Within MACE-MPA-0 (machine-learned potential), the point defect Sc_Nb in A15 triniobium aluminide [No. 223] (1 in 24) is found to have an energy of substitution of 0.08 eV.
The (110) surface of La2YCu3O6 [C2/m] (7.2 Å film) was studied in r²SCAN, where its conduction band minimum below the vacuum level equals 1.41 eV.
The (010) surface of Bi3AsS3 [P21/m] (8.2 Å film) was studied in HSE, where its VBM depth below vacuum equals 5.27 eV.
Within HSE, the point defect Sb_As in Ga2AlPAs2 [No. 8] (1 in 10) is found to have a calculated largest E_g near the Fermi energy of 1.984 eV and a calculated HOMO-LUMO gap of 1.984 eV.
A (11-20) slab of TaNi2P2 [No. 164] (14.6 Å film) was studied in r²SCAN, where its surface energy γ equals 1.55 J/m2.
TaNbCo [No. 69] was studied in GGA-PBEsol, where its formation enthalpy equals -0.23 eV/atom.
A (11-20) slab of TiNbC [No. 160] (7.7 Å film) was studied in GGA-PBEsol, where its electronic density of states near the Fermi level (within about 0.2 eV) equals 0.927 states/eV per atom.
Experimentally, GeTe2 (cubic) has an optical gap of 0.7 eV (film, annealed at 200 °C, crystallised, some Te-Te bonds, Tauc plot). The point defect In_Ge in germanium ditelluride (GeTe2) [No. 122] (25% In) was studied in HSE, where its calculated largest E_g near the Fermi energy equals 0.739 eV and its calculated HOMO-LUMO gap equals 0.000 eV.